Simulation summary

ωB97M(2)//PBE0-D3(BJ) predicts that the gas-phase reaction [In(NH2)]2 → 2 In(NH2) (remark: not checked against measurements) has a dissociation enthalpy at 298 K of 118.7 kJ/mol. harmonic transition-state theory on r²SCAN+rVV10//rev-vdW-DF2 gives the reaction CNH* → NH* + C* on Si-terminated NbSi2(10-12) (remark: the same calculation in rev-vdW-DF2 missed its lab check on barriers) a log10 of the forward rate constant in s⁻¹ (200 °C) of -1.1, a log10 of the forward rate constant in s⁻¹ (300 °C) of 1.5 and a log10 of the forward rate constant in s⁻¹ (400 °C) of 3.3. PBEsol predicts that rutile TiO2 with 2 Ti replaced by Sc and 1 oxygen vacancy in a supercell of 8 formula units (lowest arrangement found, (101) film clamped to the lattice of RuO2, space group P1, the ideal rutile cell's axes, single domain at 0 K and fixed strain) (remark: the same calculation in r2SCAN+rVV10 missed its lab check; undoped rutile TiO2 comes out much too soft) has a permittivity between fields of ±1 MV/cm (normal to the film) of 44.9, a polarization induced by 1 MV/cm (normal to the film, in the stiffer sense) of 3.81 μC/cm² and an energy density stored at 1 MV/cm (normal to the film, in the stiffer sense) of 1.88 J/cm³. r²SCAN+rVV10 gives an inhibitor layer of aniline (bound by aniline → C6H6N* + H*) on clean RuO2(110) surface (1.18 nm² cell) (remark: this method missed its lab check on layers' densities and losses; another form of the layer is likelier) a reaction energy per added molecule (from 0 to 0.9 per nm²) of -2.38 eV, a reaction energy per added molecule (from 0.9 to 1.7 per nm²) of -2.32 eV and a reaction energy per added molecule (from 1.7 to 2.6 per nm²) of -1.75 eV. PW6B95-D3(BJ)//ωB97X-D3(BJ) predicts that the gas-phase abstraction reaction of H atoms with SiHF3 to give SiF3 and H2 (remark: the same calculation in ωB97M-V missed its lab check on activation energies) has an activation enthalpy at 298 K (from separated reactants, doublet path) of 19.5 kJ/mol. transition-state theory on PBE0-D3(BJ) with Lindemann falloff predicts that the gas-phase reaction cyclo[C(CH3)(SiH3)CHCHCHCH] → cyclo[C(CH2)CHCHCHCH] + SiH4 (remark: the same calculation in ωB97M-V missed its lab check on main-group rates) has a log10 of the rate constant in s⁻¹ (300 °C, in 100 Pa of N2) of -12.6. PBEsol (partly with r²SCAN force constants) + T-matrix and Boltzmann transport predicts that interstitial B in 3C-SiC (space group F-43m) (charge +1, no free-carrier scattering, 1e20 defects/cm³) (remark: the same calculation in r2SCAN missed its lab check on dopants that give free carriers; the defect's scattering is probably a little low; from a small supercell, whose images affect the defect strongly) has a mean phonon-defect scattering rate from the force-constant change alone (2 THz) of 0.085 ns⁻¹, a mean phonon-defect scattering rate from the force-constant change alone (3 THz) of 0.49 ns⁻¹, a mean phonon-defect scattering rate from the force-constant change alone (4 THz) of 1.9 ns⁻¹, a mean phonon-defect scattering rate from the force-constant change alone (6 THz) of 21 ns⁻¹, a mean phonon-defect scattering rate from the force-constant change alone (8 THz) of 93 ns⁻¹ and a mean phonon-defect scattering rate from the force-constant change alone (12 THz) of 99 ns⁻¹. BEEF-vdW on rescaled rev-vdW-DF2 geometries gives the O_W defect 3.1 Å below the W(100) surface (O relaxes off the site) (remark: the same calculation in rev-vdW-DF2 missed its lab check on pure metals) a substitution energy (O taken from gaseous H2O minus H2, W returned to solid W) of 3.28 eV and a segregation energy (from the like site 4.6 Å deep, negative if this site is favored) of -0.40 eV. r²SCAN ΔSCF on r²SCAN+rVV10 geometries predicts that a Zr atom (in Cl3Zr; bonded to 3 Cl, and to 2 O of the surface) of the adsorbed product of the step O-H* + ZrCl4 → O-ZrCl3* + HCl on hydroxylated wurtzite ZnO(0001), with 5.6 bridging OH per nm² (coverage 0.92 per nm²) (remark: its lab check passed, but had no case like this; the slab has an unscreened polarization field; the slab's own field lowers the top's lines by roughly 0.2 eV against the substrate's; its calibration, in a metal, may not carry over; the product may have lower forms; less sure, as electrons probably drifted into a level that the hole pulls down; less sure for a transition metal in a compound) has a core-level Zr 3d5/2 binding energy (from the vacuum level of the adsorbate-free surface, calibrated to one measured line) of 184.75 eV. HSE06-D3(BJ)//r²SCAN+rVV10 predicts that the reaction Hf* + F* + Sn(acac)2(g) → Hf(acac)* + SnF(acac)(g) at a top Hf atom (originally bonded to 5 F and 1 O) on amorphous HfO2 with 6.7 F/nm² (1.19 nm² cell) (remark: not checked against measurements; a state may be metastable; one patch of a glass that a learned potential made; the surface is metastable, as it has a lower form) has a reaction energy of the ligand's uptake of -0.71 eV. PBEsol predicts that ScAlGe (space group Cmcm, #63) (r2SCAN structure, axes a < c < b) has a ballistic conductance per area (across the (111) plane) of 0.419 ×10¹⁵ S/m². r²SCAN+rVV10 predicts that a C atom (in a molecule with no bond to the surface; bonded to 3 C) of intact adsorbed benzaldehyde on a-SiO2 functionalized with OH at 4.1 groups/nm² (coverage 0.69 per nm²) (remark: one small patch, and a learned potential made the glass; the surface is metastable, as it has a lower form; at best metastable, as a reacted form is lower) has a shortest bond length C-C of 1.40 Å, a longest bond length C-C of 1.44 Å and a height above the adsorbate-free surface's top heavy atom of -0.4 Å.